Computed values

According to HSE06 hybrid DFT, AgAl2LaZn (space group I-4m2, no. 119) has a calculated band gap of 0.00 eV.

According to HSE12s, F6PbPt (space group R-3, no. 148) (constrained to the PdPbF6 lattice) (remark: doubtful: it relaxed to a cell whose proportions differ from the given one's by over 8%) has a calculated band gap of 4.82 eV.

At the r2SCAN meta-GGA level, CoAs2 (space group P21/c) (-0.5% uniaxial strain along [010]) shows a calculated band gap of 0.24 eV. When unstrained CoAs2 (P21/c) is measured, the band gap is 0.35 eV (thermal gap, approximate).

At the HSE06 hybrid DFT level, LiOsSnV (space group F-43m, no. 216) shows a calculated band gap of 0.82 eV.

At the HSE06 hybrid DFT level, Ta3NbRh4In2 (space group Amm2) (+0.8% biaxial strain in the (010) plane) shows a calculated band gap of 0.00 eV.

According to HSE12, AsIn3P2 (space group P-4m2, no. 115) has a calculated band gap of 1.28 eV.

At the r2SCAN meta-GGA level, ZrTa (space group P4/nmm) (on the lattice of ZrMo) shows a calculated band gap of 0.00 eV.

According to HSE06 hybrid DFT, Hg8S3SeTe4 (space group P3m1) has a calculated band gap of 0.00 eV.

According to SCAN+rVV10, Al4PdSi (space group P4/mmm, no. 123) has a calculated band gap of 0.00 eV.

According to r2SCAN+D3(BJ)-ATM, LaO12Ta2Y4 (space group Cm, no. 8) (remark: doubtful: a missing or small moment may come from starting with too little spin, or none) has a calculated band gap of 0.00 eV.

At the PBE0 level, HfS2Se4Zr2 (space group P3m1, no. 156) (+1.5% biaxial strain parallel to (0001), zero out-of-plane strain) shows a calculated band gap of 1.84 eV.

At the GLLB-SC level, BaBiIO2 (space group I4mm, no. 107) (+6.75% shear deformation between [100] and [001]) shows a calculated band gap of 3.86 eV.